DFT results

formula; space group; case; functional; vacuum work function [eV]; experiment
monoclinic Ge₃AsTe₆; P2₁/m, no. 11; (103̄)-oriented surface; r²SCAN+D4; 4.66; -
Ca4In2N; I41/amd; (100) surface; r²SCAN; 3.00; -
monoclinic ordered Ta₂.₅Nb₀.₅C₂; C2/m, no. 12; (112̄)-oriented surface; GGA-PBEsol; 4.02; -
orthorhombic Y₃Ni₂Zn₉; Immm, no. 71; (100)-oriented surface, NM calculation; r²SCAN; 4.09; -
fcc elemental iron; Fm3̄m, no. 225; (111)-oriented surface; r²SCAN; 4.80; Fe (γ, Fm-3m): work function 4.68 eV (photoelectric)
hexagonal Ti₅Sn₄; P6₃/mcm, no. 193; (101̄0)-oriented surface; r²SCAN; 4.47; -
monoclinic Mg₃Pd₇As₄; C2/m, no. 12; (100)-oriented surface; r²SCAN; 4.77; -
Ta4GeB; P4/mcc; (111) surface; r²SCAN; 3.85; -
Co2Al3; I4/mmm; (107) surface; r²SCAN; 4.39; -
Sc2CO; R-3m; (10-14) surface; r²SCAN+rVV10; 3.37; -
ZrTe3; P21/m; (001) surface; r²SCAN+rVV10; 5.00; -
B2 TmCd; -; (110)-oriented surface; r²SCAN; 3.81; -
Nd2BC; C2/m; (40-1) surface; vdW-DF3-opt2; 2.96; -
rhombohedral Hf₃O; R3̄c, no. 167; (112̄3)-oriented surface; r²SCAN; 3.88; -
tetragonal Zr₄PtGa; P4/mcc, no. 124; (221)-oriented surface; r²SCAN; 3.81; -
monoclinic TiOF (titanium(III) oxyfluoride); P2₁/c, no. 14; (100)-oriented surface; r²SCAN; 3.13; -
orthorhombic Zr₃SiN; Cmcm, no. 63; (011)-oriented surface; r²SCAN; 3.56; -
Ca2Rh3Si5; Ibam; (101) surface; r²SCAN; 3.95; -
orthorhombic Hf₃Re; Immm, no. 71; (013)-oriented surface; GGA-PBEsol; 3.78; -
hexagonal SrAcIn; P6₃/mmc, no. 194; (112̄4)-oriented surface; r²SCAN; 2.83; -
orthorhombic Ca₃Pd₄Si₄; Immm, no. 71; (017)-oriented surface; r²SCAN; 3.86; -
monoclinic Nb₅Mo₅Si₆; Cm, no. 8; (010)-oriented surface; r²SCAN; 3.89; -
tetragonal Th₂Al; I4/mcm, no. 140; (312)-oriented surface; r²SCAN; 3.32; -
kappa-Zr₉Mo₄B; -; (101̄1)-oriented surface; r²SCAN; 3.76; -